| formula | space group | case | theory | remark | result |
|---|---|---|---|---|---|
| gas-phase reaction ZrF2(OH)2 → ZrF2(OH) + OH | - | - | PBE0-D3(BJ) | not checked against measurements | bond dissociation energy at 298 K (as an enthalpy) 518.5 kJ/mol; ΔrS(298 K, 1 bar) 146 J/(mol K) |
| O-vacancy defect in a-InGaZnO₄ cooled at 270 K ps⁻¹ | - | 168-atom model no. 5 | HSE06 (relaxed in HSE06) + transition-state theory with r2SCAN prefactors | a learned potential made the glass; not checked against measurements; corrected for the glass's own relaxation; a lower path may be missing | trap-limited defect diffusivity at 100 °C as log10(D in cm²/s), EF at the CBM, trapping in charge state 0 -22.4; trap-limited defect diffusivity at 200 °C as log10(D in cm²/s), EF at the CBM, trapping in charge state 0 -18.1; trap-limited defect diffusivity at 300 °C as log10(D in cm²/s), EF at the CBM, trapping in charge state 0 -15.4; trap-limited defect diffusivity at 400 °C as log10(D in cm²/s), EF at the CBM, trapping in charge state 0 -13.5 |
| α-cristobalite SiO2(101) with 4.9 single silanols per nm² | - | In atom (bonded to 3 Cl, and to O of the surface) of intact adsorbed InCl3, coverage 0.61 per nm² | HSE06 ΔSCF on r2SCAN+rVV10 geometries | not checked against measurements | In 3d5/2 binding energy shift relative to In bonded to 3 Cl in gas-phase InCl₃ -1.45 eV |
| α-SnO | P4/nmm | Y on Sn's site next to interstitial H, charge 0, C4v symmetry | r²SCAN | - | H-Y bond distance at the defect site 2.061 Å; net μ_spin 0 Bohr magnetons |
| amorphous In-Ga-Zn oxide (In:Ga:Zn = 1:3:2) | - | Ga atom (neighbours O at 1.85, 1.86 and 1.87 Å; H at 1.57 Å; nearest metal Ga at 3.03 Å; 1.57 Å from the defect) at interstitial H (charge -1; as H on metal; nearest metals Ga at 1.6 Å, Ga at 2.4 Å, Zn at 2.4 Å, Ga at 2.8 Å and Zn at 2.9 Å) | HSE06 ΔSCF on r2SCAN geometries | not checked against measurements; a learned potential made the glass; usually not the lowest form at this charge; includes a lasting rearrangement of the glass; without the cell's charged background, about 0.2 eV higher per unit of positive charge | Ga 2p BE shift vs. mean Ga BE of the defect-free film 0.07 eV |
| an isolated pair of neutral V and Y atoms | - | lowest electronic state found, the interaction energy over the bare nuclei's repulsion | scalar-relativistic r2SCAN | not checked against measurements | φ(r = 0.6 Å) 0.0403; φ(r = 0.7 Å) 0.0281; φ(r = 0.8 Å) 0.0191 |
| gas-phase reaction ZrBr → Zr + Br | - | - | ωB97M-V//PBE0-D3(BJ) | not checked against measurements; spin-orbit coupling is treated only roughly; a ground state's spin is unsure | bond dissociation energy at 298 K (as an enthalpy) 380.7 kJ/mol; free energy change ΔG for the reaction at 298 K, 1 bar 354 kJ/mol; free energy change ΔG for the reaction at 500 K, 1 bar 335 kJ/mol; free energy change ΔG for the reaction at 700 K, 1 bar 316 kJ/mol |
| gas-phase dissociative electron attachment e⁻ + LaH(OMe)2 → La(OMe)2⁻ + H | - | - | CCSD(T)//ωB97X-D3(BJ) | not checked against measurements | Eth (thermochemical, 0 K) 1.96 eV |
| unsupported 6-cation-layer (001) slab cleaved from ferroelectric o-Hf₀.₅Zr₀.₅O₂ (Pca21) | - | polar axis c, Hf and Zr in alternate planes, with 1 × (O²⁻ added on the positive face and O²⁻ taken off on the negative face) per 26 Å² cell, faces named by its polarization as cut | PBEsol on r2SCAN+rVV10 geometries | not checked against measurements | energy of the uncleaved crystal above the bulk monoclinic phase (space group P21/c) 55.8 meV per cation |
| gas-phase abstraction MoHCp(CO)3 + H → MoCp(CO)3 + H2 | - | - | PW6B95-D3(BJ)//ωB97X-D3(BJ) | the same calculation in ωB97M-V missed its lab check on transition metals' reaction enthalpies | 298 K reaction enthalpy -149.7 kJ/mol |
| NMe3 adsorbed on β-Si3N4(0001) with 6.0 NH2 and 6.0 NH per nm² | - | adsorbed as the whole molecule, 0.67 per square nanometre | HSE06-D3//r2SCAN+rVV10 | not checked against measurements | adsorbate binding energy Eb (more negative = stronger binding) -0.40 eV |
| BPSG dielectric containing three boron and two phosphorus atoms per 14 silicon atoms (represented by Si₂₈B₆P₄O₇₅) | - | one H2 molecule, TS structure at the bottleneck window of one cell, a ring made up of 4 Si, 1 B, 2 P and 7 O, centered 1.96 Å from the nearest atom of the guest-free glass, shortest contact r(H···O) = 2.35 Å | r2SCAN+rVV10 | the glass is a bond-switching model | harmonic wavenumber ν̃ of the highest-frequency guest mode in a rigid glass matrix 4480 cm^-1; 2nd highest harmonic frequency from the guest-only partial Hessian 670 cm^-1; 3rd highest harmonic frequency of the guest (host atoms fixed) 550 cm^-1; 4th largest harmonic wavenumber of the guest species with the host immobilized 430 cm^-1; 5th largest harmonic wavenumber of the guest species with the host immobilized 350 cm^-1 |
| clean Mo(110) | - | reaction Mo-[C3H7Si]* + MoCl5 → Mo-MoCl4* + [C3H7Si]Cl at a full inhibitor layer of trichloro(propyl)silane (bound by Si(nPr)Cl3 → SiC3H7* + 3 Cl*; 2.0 per nm²), 1.54 nm² supercell, gas pressure 10 Pa | transition-state theory on r2SCAN+rVV10 | not checked against measurements; other bonds change too; with estimated vibrations | Arrhenius desorption energy E_des of the gaseous product, T = 400 °C 1.97 eV; log10(A_des / s⁻¹) for the gaseous product at 400 °C 18.9; log10 of the desorption rate constant of the gaseous product in s⁻¹ at 400 °C 4.2 |
| SnO₂:Cl (P42/mnm, 1.04% of O sites, [Cl] = 5.7×10²⁰ cm⁻³) | - | periodic doping, neutral dopants in a C2v configuration, cell held at the pristine r2SCAN size and shape, no spin-orbit interaction | r²SCAN | not checked against measurements; another form is close in energy, and other methods may prefer it | ratio of free-electron concentration to dopant concentration 1 |
| *Ta(CH₃O)₅ → *Ta(CH₃O)₄ + *CH₃O on the Si-terminated (101̄2) facet of TaSi₂ | - | - | rev-vdW-DF2 | this method puts whole depositions too far uphill | energy of reaction with all species adsorbed separately -0.77 eV |
| W in place of one Cu atom 3.5 Å below the Al-terminated θ-CuAl2(001) surface | - | - | r2SCAN+rVV10 on rescaled rev-vdW-DF2 geometries | the same calculation in rev-vdW-DF2 missed its lab check on pure metals | ΔE_sub (W from W(s), Cu to Cu(s)) 2.20 eV |
| clean TiN(100) | - | tricarbonyl(trimethylenemethane)ruthenium adsorbed on a full inhibitor layer of ethanol (bound by EtOH → C2H5O* + ½ H2; 6.7 per nm²), less one molecule per cell,, surface cell area 1.78 nm² | r2SCAN+rVV10 | not checked against measurements | molecular adsorption energy (negative if bound) -0.60 eV |
| gas-phase reaction Ga(NEt2)3 → Ga(NHEt)(NEt2)2 + C2H4 | - | - | PBE0-D3(BJ) | - | magnitude of the imaginary vibrational frequency at the first-order saddle point 896 cm^-1; internuclear distance of the partially broken C-H bond in the activated complex 1.721 Å; internuclear distance of the partially broken N-C bond in the activated complex 1.557 Å; d(N-H) of the forming bond in the transition state 1.137 Å |
| a 5-layer stack of WSe2 in AbA BcB CbC AcA CaC stacking | - | sites lettered from the bottom, anions in capitals | rev-vdW-DF2 with spin-orbit coupling | not checked against measurements | E_CBM(0.56 Γ→K) − E_vac (top side) -4.070 eV; share of the CBM partial charge density in layer 1 from the bottom 2 %; share of the CBM partial charge density in layer 2 from the bottom 8 %; share of the CBM partial charge density in layer 3 from the bottom 32 %; share of the CBM partial charge density in layer 4 from the bottom 47 %; share of the CBM partial charge density in layer 5 from the bottom 11 % |
| reaction Ru(tmm)(CO)* → Ru(tmm)* + CO* on Ru/Si-terminated CsCl-type RuSi(110) | - | tmm: trimethylenemethane | harmonic transition-state theory on optB88-vdW//rev-vdW-DF2 | the same calculation in rev-vdW-DF2 missed its lab check on barriers | log10(kf/s⁻¹) at 200 °C 7.4; log10(kf/s⁻¹) at 300 °C 8.3; log10(kf/s⁻¹) at 400 °C 9.0; log10 of the reverse rate constant in s⁻¹ at 300 °C, per site at unit coverages 10.5 |
| the reaction CH3N(C)CH2CH2N(CH2)CH3* → CH3N(C)CH2CH2N(CH)CH3* + H* on Al/Ni-terminated NiAl(110) | - | - | RPBE//rev-vdW-DF2 | not checked against measurements | energy of reaction with all species adsorbed separately 0.31 eV |
| GaAs | F-43m | Si on Ga's site at the As core of the 30° Shockley partial, Burgers vector 1/6⟨112⟩, line along ⟨110⟩, glide plane (111), core structure: glide set, with its core atoms paired along the line, one defect per 16.0 Å of line | r²SCAN | - | shortest interatomic distance to Si at the core in charge state +1 2.35 Å; Loewdin partial charge of the silicon atom at the dislocation core, for overall defect charge +1 0.38 e; lowest-energy site to core center distance (q = +1) 6.7 Å; excess Voronoi volume, in the undecorated dislocation core, of the lowest-energy site for defect charge +1 -2.8 % |
| diamond cubic Si | Fd-3m | interstitial H, charge +1, D3d symmetry, atom: the defect's H, with 2 Si as neighbours | r²SCAN | - | on-site force constant along the stiffest axis (all other atoms fixed) 16.4 eV/Å²; middle eigenvalue of the on-site force-constant matrix with all other atoms held fixed 0.34 eV/Å²; lowest eigenvalue of the single-atom Hessian (all other atoms frozen) 0.33 eV/Å²; harmonic zero-point energy difference (H minus D) 48 meV |
| HCl adsorbed on hydroxylated wurtzite ZnO(101̄0), with 3.0 terminal OH, 3.0 bridging OH and 3.0 H₂O per nm² | - | adsorbed as the whole molecule, 0.75 per square nanometre | r2SCAN+rVV10 | at best metastable, as a reacted form is lower in r2SCAN+rVV10 | deformation energy of the surface 0.09 eV; molecular deformation energy on adsorption 0.06 eV; interaction term of the adsorption energy, with adsorbate and surface in their deformed geometries -0.64 eV; ΔEc,nl on adsorption (nonlocal dispersion term) -0.12 eV; change in zero-point energy upon adsorption 0.05 eV; highest harmonic ν̃ of the adsorbate 2100 cm^-1 |
| polar orthorhombic (Pca21) Hf₀.₅Zr₀.₅O₂ with Ca on 3.12% of the cation sites and compensating vacancies on 1.56% of the O sites | - | (001) film, -3% biaxial strain, one Zr₁₆Hf₁₅CaO₆₃ SQS | r²SCAN | not checked against measurements | average clamped static dielectric constant 21.7; εzz^S (static, z along the film normal) 24.7; orientationally averaged ε∞ 4.84; static dielectric constant along the long a axis at fixed strain 18.7; ε22(0), electronic plus ionic, at fixed strain 21.8; static k value along the polar c axis at fixed strain 24.7 |
| wurtzite GaN with Sc on 29.2% of the cation sites | - | stress-free, one quasi-random Ga34Sc14N48 cell, single domain | LDA | not checked against measurements | C11 296 GPa; C12 147 GPa; C13 128 GPa; C33 256 GPa; C44 77 GPa |
| F/ε-TaN(101̄1) (atomic adlayer, N-terminated substrate) | - | supercell area of 1.12 nm² | RPBE//rev-vdW-DF2 | not checked against measurements; the surface itself rearranges; at best metastable in rev-vdW-DF2; may be far too high, as forms that rebuild the surface were set aside | mean energy of formation per adsorbate from F₂(g) at 19.7 per nm² -2.89 eV |
| amorphous In-Ga-Zn-O (In:Ga:Zn = 5:1:6) | - | Zn atom (bonded to 4 O; 3.44 Å from the defect) at interstitial H (charge -1; as H on metal; nearest metals In at 1.8 Å, Zn at 2.2 Å, Zn at 2.5 Å, Zn at 3.2 Å and In at 3.3 Å) | HSE06 on r2SCAN geometries | such values missed their lab check; a learned potential made the glass; usually not the lowest form at this charge | ⁶⁷Zn quadrupole coupling constant (C_Q) 40.4 MHz |
| α-Al2O3 | R-3c | As on Al's site, charge +1, spin 1/2, about C3 symmetry, nucleus: Al with 6 O at 1.83 to 2.02 Å, 2.73 Å from the atom with the most spin | DD-PBE0 on HSE06 geometries | this charge is never the stable one; the isotropic part lacks core polarization | ²⁷Al Fermi contact coupling A_iso -2.75 MHz; axial hyperfine coupling constant b of ²⁷Al with A∥ = a + 2b 0.55 MHz |
| bond scission in adsorbed CH₃CH₂CH yielding CH₃CH₂C* + H* on the Ni/Si termination of NiSi(010) (Miller indices for b < a < c) | - | - | rev-vdW-DF2 | - | carbon-hydrogen distance in the activated complex (bond being broken) 1.74 Å; TS imaginary mode frequency with a frozen slab (absolute value) 911 cm^-1; net charge on the adsorbate at the saddle point (Bader partitioning) -1.40 e; ZPE difference between transition state and initial state -0.14 eV |
| zincblende InAs | - | Siᵢ defect, net charge +2 per defect, number density 1 x 10^20/cm^3, scattering by free charge carriers excluded | r2SCAN + T-matrix and Boltzmann transport | this method missed its lab check on dopants that give free carriers; the defect's scattering is probably a little low; the host's gap nearly or wholly closes in this functional | phonon thermal conductivity at 200 K 22.5 W/(m·K); phonon thermal conductivity at 400 K 11.8 W/(m·K); phonon thermal conductivity at 600 K 7.80 W/(m·K) |
| amorphous InZnO_x (In/Zn = 1/5) | - | O atom (bonded to 1 In and 3 Zn at 1.92 to 2.13 Å) (the lower in coupling of 2 such), no defects, quench #2 | HSE06 on r2SCAN geometries | such values missed their lab check; a learned potential made the glass; the sign means little, as η is near 1 | C_Q(¹⁷O) -1.41 MHz |